Computed values

## CdHg3Sn4S4 (cadmium mercury tin sulfide) [Cm]
GGA-PBEsol results
mean interatomic distance between mercury and its 6 nearest neighbouring atoms: 3.040 Å
mean interatomic distance between cadmium and its 6 nearest neighbouring atoms: 3.021 Å